Calculated properties

compound, case, method, remark, result
"substrate-free HfO2 film with a thickness of 2 cation layers, cut parallel to the (111) plane of the polar Pca21 crystal", "c-axis polarization, 45 Å² cell, 4 H2O added to each surface, 1 H⁺ relocated from the positively poled to the negatively poled surface", one-shot HSE06 on r2SCAN+rVV10 orbitals and geometries, not checked against measurements; some molecules are loosely bound and turn easily; sensitive to the arrangement of H; the k-mesh can miss a band edge, depth of the bulk conduction band minimum below the vacuum level of the positive polar face 0.65 eV; bulk-referenced electron affinity (negative polarization face) -0.38 eV
a free-standing (100) film of 4 cation layers cut from polar orthorhombic (Pca21) ZrO2, "polar axis c, with 2 × (O replaced by 2 F) on each face per 26 Å² cell", HSE06 on r2SCAN+rVV10 geometries, not checked against measurements; the k-mesh can miss a band edge, "electron affinity E_vac − EC (bulk EC, avg. of both faces) 4.76 eV"
"substrate-free Hf0.5Zr0.5O2 film with a thickness of 3 cation layers, cut parallel to the (111) plane of the polar Pca21 crystal", "polar axis c, Hf and Zr in alternate planes, in-plane lattice relaxed, with areas as cut, bare", one-shot HSE06 on r2SCAN+rVV10 orbitals and geometries, not checked against measurements; the k-mesh can miss a band edge, depth of the bulk conduction band minimum below the vacuum level of the positive polar face 1.65 eV; bulk-referenced electron affinity (negative polarization face) 2.84 eV
"unsupported orthorhombic TiO2(110) film (α-PbO2 type, Pbcn, 2 cation layers)", "indices defined for lattice constants 4.5, 5.5, 4.9 Å, nothing adsorbed", one-shot HSE06 on r2SCAN+rVV10 orbitals and geometries, not checked against measurements; one-shot gaps come out too wide in this compound; the k-mesh can miss a band edge, electron affinity E_vac − EC (avg. of both sides) 3.67 eV; theoretical Eg (counting any surface states) 4.9 eV